Hf4S in Pm-3m; SCAN+rVV10; atomic volume: 21.2 A^3/atom
Ba2SnAl in R3m; PET-OMat-S (machine-learned potential); atomic volume: 44.4 A^3/atom
UPdBi2 in P4/nmm; GGA-PBEsol; atomic volume: 23.9 A^3/atom
Cu4Al in P2_13, +2% (001) biaxial strain; EAM (force field); atomic volume: 12.8 A^3/atom